First-principles data

PET-OMat-S (machine-learned potential) run on monoclinic Cd₄ZnHgTe₆ (space group Pm), uniaxial strain ε = +1.5% along [010] finished: elastic strain energy = 0.951 meV/atom, uniaxial normal stress (compression negative) = 0.572 GPa
DFT-LDA run on monoclinic GeSi₂O₆ (space group C2), biaxially strained by +1.2% in the (010) plane finished: elastic strain energy = 1.333 meV/atom, mean in-plane normal stress in the tension-positive convention = 1.445 GPa
MACE-MPA-0 (machine-learned potential) run on beta-Fe₂PO₅, uniaxial strain ε = -0.8% along [001] finished: elastic strain energy = 0.336 meV/atom, uniaxial normal stress (compression negative) = -1.146 GPa
GGA-PBEsol run on rhombohedral Al₂CTe (space group R3m), strained +1.5% in shear between [11̄00] and [0001] finished: elastic strain energy = 0.272 meV/atom, τ = 0.260 GPa
SevenNet-l3i5 (machine-learned potential) run on rhombohedral LaCo₃B₄O₁₂ (space group R32), +3% biaxial (0001) strain at constant perpendicular cell length finished: elastic strain energy = 18.14 meV/atom, mean in-plane normal stress in the tension-positive convention = 9.083 GPa
PET-OMAD-S (machine-learned potential) run on tetragonal PbBi (space group P4/mmm), biaxially strained by -3% in the (110) plane finished: elastic strain energy = 5.397 meV/atom, mean in-plane normal stress in the tension-positive convention = -1.051 GPa
EAM (force field) run on B2 W₀.₅Mo₀.₅, biaxially strained by -0.75% in the (001) plane finished: elastic strain energy = 2.994 meV/atom, mean in-plane normal stress in the tension-positive convention = -4.031 GPa
rigid-ion Morse (force field) run on rhombohedral Mg₂TiGeO₆ (space group R3), uniaxial strain ε = +1.6% along [0001] finished: elastic strain energy = 2.033 meV/atom, uniaxial normal stress (compression negative) = 3.970 GPa